DFT results

| Formula | Case | Functional | Remark | Result |
|---|---|---|---|---|
| hydroxylated α-Al2O3(0001), with 5.1 terminal OH and 5.1 bridging OH per nm² | C atom (in C9H17N2Zr; bonded to 3 H and N; one of 4 alike) of the adsorbed product of the step O-H* + ZrCp(NMe2)3 → O-Zr(C5H5)(NMe2)2* + HNMe2, coverage 0.73 per nm² | HSE06 ΔSCF on r2SCAN+rVV10 geometries | not checked against measurements; the product may have lower forms | core-level C 1s binding-energy shift (relative to C bonded to 3 H and N in gaseous ZrCp(NMe2)3) 0.90 eV |
| Ir(111) (clean surface) | C atom (bonded to 3 H and N) of intact adsorbed MeNH2, coverage 0.98 per nm² | RPBE ΔSCF on r2SCAN+rVV10 geometries | not checked against measurements | core-level C 1s binding-energy shift (relative to C bonded to 3 H and N in gaseous MeNH2, after adding the adsorbate-free surface's work function) -0.62 eV |
| Cu(111) (clean surface) | C atom (in C2H5N; bonded to 3 H and N) of the adsorbed product of the step NMe2* → MeN=CH2* + H* (earlier: NMe2 is adsorbed alone), coverage 1.14 per nm² | r2SCAN ΔSCF on r2SCAN+rVV10 geometries | not checked against measurements; the product may have lower forms | core-level C 1s binding-energy shift (relative to C bonded to 3 H and N in gaseous HNMe2, after adding the adsorbate-free surface's work function) -0.57 eV; initial-state part of the C 1s shift (relative to C bonded to 3 H and N in gaseous HNMe2, after adding the adsorbate-free surface's work function) 1.84 eV; final-state (screening) part of the C 1s shift (relative to C bonded to 3 H and N in gaseous HNMe2, after adding the adsorbate-free surface's work function) -2.41 eV |
| α-cristobalite SiO2(101) with 4.9 single silanols per nm² | C atom (in C6H16O4V; bonded to H, O and 2 C; one of 2 alike) of the adsorbed product of the step O-VO(OiPr)2* + H2O → O-V(OH)2(OiPr)2* (earlier: VO(OiPr)3 binds at O-H and loses OiPr as iPrOH), coverage 0.61 per nm² | HSE06 ΔSCF on r2SCAN+rVV10 geometries | not checked against measurements; the product may have lower forms | core-level C 1s binding-energy shift (relative to C bonded to H, O and 2 C in gaseous VO(OiPr)3) 0.08 eV |